First-principles data

1. O3-type Na₃BiNi₂O₆: r²SCAN magnetic moment per atom 0.00 Bohr magnetons per atom
2. LaZn₁₁ (I4₁/amd): r²SCAN magnetic moment per atom 0.00 Bohr magnetons per atom
3. BaCuGa (P2₁3): r²SCAN magnetic moment per atom 0.00 Bohr magnetons per atom
4. Ho₃Co₄Ga₄ (Immm): revTPSS (remark: 4f moments left out) magnetic moment per atom 0.00 Bohr magnetons per atom